We ran r²SCAN on the O vacancy neighboring Sn on the Hf site in m-HfO2 (lowest-energy configuration for each charge state) (remark: the supercell may bias an open shell's anisotropy; not checked against measurements) and found that its lowest diagonal component of the elastic dipole tensor in its principal axes, for charge state -1 and a Fermi level at the valence band edge (positive if it swells the crystal) is 4.4 eV, its middle eigenvalue of the elastic dipole tensor, charge state -1, E_F at the valence band maximum (positive for lattice expansion) is 6.1 eV and its maximum eigenvalue of the elastic dipole tensor P_ij for q = -1 and E_F = E_VBM (positive = expansive) is 10.6 eV. We ran HSE06 on N on the C site neighboring B on the C site in 4H-SiC (lowest-energy configuration for each charge state) (remark: not checked against measurements) and found that its lowest diagonal component of the elastic dipole tensor in its principal axes, for charge state +1 and a Fermi level at the valence band edge (positive if it swells the crystal) is -2.2 eV, its middle eigenvalue of the elastic dipole tensor, charge state +1, E_F at the valence band maximum (positive for lattice expansion) is 2.7 eV and its maximum eigenvalue of the elastic dipole tensor P_ij for q = +1 and E_F = E_VBM (positive = expansive) is 7.8 eV. When Mn at a substitutional site in diamond cubic Si (lowest-energy configuration for each charge state) is calculated with HSE06, the minimum principal component of the elastic dipole tensor for q = 0 (positive = expansive) is 0.9 eV, the P_2 (q = 0), elastic dipole tensor eigenvalue with P_1 ≤ P_2 ≤ P_3 (positive for expansion) is 0.9 eV and the largest eigenvalue of the defect force-dipole tensor at charge 0 (positive when the defect expands the lattice) is 8.4 eV. We ran r²SCAN on the O vacancy neighboring F on the O site in sapphire (Al2O3) (in the most stable geometry along its diffusion pathway) (remark: the pair may not be bound; a rival form or path lies close; not checked against measurements) and found that its lowest diagonal component of the elastic dipole tensor in its principal axes, for charge state +3 and a Fermi level at the valence band edge (positive if it swells the crystal) is -0.1 eV, its middle eigenvalue of the elastic dipole tensor, charge state +3, E_F at the valence band maximum (positive for lattice expansion) is 4.2 eV and its maximum eigenvalue of the elastic dipole tensor P_ij for q = +3 and E_F = E_VBM (positive = expansive) is 27.2 eV. We ran r²SCAN on Au on Al's site in wurtzite AlN (P63mc) (in its lowest form at each charge) (remark: not checked against measurements) and found that its lowest diagonal component of the elastic dipole tensor in its principal axes, for charge state -2 and a Fermi level at the valence band edge (positive if it swells the crystal) is 4.6 eV, its middle eigenvalue of the elastic dipole tensor, charge state -2, E_F at the valence band maximum (positive for lattice expansion) is 21.6 eV and its maximum eigenvalue of the elastic dipole tensor P_ij for q = -2 and E_F = E_VBM (positive = expansive) is 21.6 eV.